Calculated properties

Crystal & System & Method & Remark & Result \\
\hline
silicon-rich hydrogenated amorphous silicon nitride (SiN:H) with 13% H (modelled as Si52N56H16) & reaction Si-H + HCl → Si-Cl + H2 of one molecule with one Si-H bond, at the bond with the lowest transition state found & rev-vdW-DF2 on r2SCAN+rVV10 geometries & barely checked against measurements; the glass is a bond-switching model; probably about 0.2 eV too low, to judge by coupled cluster on molecules; the molecule may have easier ways to react & reaction barrier measured from the molecule's most stable state beside the bond 0.41 eV \\
a-InGaZnO (In:Ga:Zn = 2:1:2) & In atom (bonded to 5 O at 2.04 to 2.30 Å), defect-free, melt-quenched sample 5 & r2SCAN with semicore states & such values missed their lab check, which had only other elements; a learned potential made the glass; the sign means little, as η is near 1 & nuclear quadrupole interaction constant C_Q(¹¹⁵In) -268 MHz \\
protolytic elimination of HF from MoF$_{6}$ + CH$_{3}$SH to form Mo(CH$_{3}$S)F$_{5}$ in the gas phase & - & ωB97M-V//ωB97X-D3(BJ) & this method missed its lab check on transition metals' reaction enthalpies & enthalpy change from reactants to products at 298 K 37.1 kJ/mol; reaction free energy ΔG at 100 °C and 1 bar 40.1 kJ/mol; reaction free energy ΔG at 200 °C and 1 bar 40.9 kJ/mol; reaction free energy ΔG at 300 °C and 1 bar 41.6 kJ/mol; reaction free energy ΔG at 400 °C and 1 bar 42.2 kJ/mol \\
WF$_{6}$ on Si-terminated tetragonal WSi$_{2}$(112) in the presence of preadsorbed tungsten (18.5 × 10¹⁴ atoms/cm²) & slab cell with a surface area of 1.24 nm² & rev-vdW-DF2 & this method missed its lab check on clean surfaces; an adsorbed state may be short-lived; it may split as it lands; the layer is metastable; it binds differently on the clean surface & ΔE$_{ads}$ relative to the clean surface (positive = weaker adsorption) -3.63 eV \\
gaseous SiH3Br & name: bromosilane & binary-encounter-Bethe (BEB) theory on G0W0 levels//ωB97X-D3(BJ) & not checked against measurements & E(σ$_{max}$) for electron-impact ionization 60 eV \\
interstitial B near the interface of SiO2 on Si(001) (model 2) & 0.6 Å into the Si from interface 1, bonded to 2 O + 1 Si at charge +1, bonded to 2 O + 1 Si at charge -1 & HSE06 & one site in one model & net spin moment of the cell at charge -1 0.00 μ_B; closest-neighbor bond length of the B atom, to O, charge state -1 1.338 Å; IAO partial charge on B (charge state -1) 0.38 e \\
Ge on W's site in amorphous W36Si14N50 & mean over sites & r2SCAN & not checked against measurements; a learned potential made the glass; some hops end in hardly any well; only 1 site gave a value; sites were chosen for an easy hop of the host's atom & vacancy-assisted diffusion activation energy measured from the W self-diffusion value (difference of migration barriers, less the binding to the vacancy) -1.17 eV \\
a-InGaZnO (In:Ga:Zn = 3:1:1) & Zn atom (bonded to 4 O; 3.11 Å from the defect) at interstitial H (charge -1; as a hydroxyl; nearest metals Ga at 2.4 Å, In at 2.5 Å, In at 2.6 Å, Ga at 2.9 Å and In at 3.1 Å) & LAK on r2SCAN geometries & such values missed their lab check; a learned potential made the glass; it may ionize in a larger cell; metals trap two of the electrons, and in HSE06 such forms are almost never as stable as charge +1; includes a lasting rearrangement of the glass & electric quadrupole interaction constant C_Q(⁶⁷Zn) 19.6 MHz \\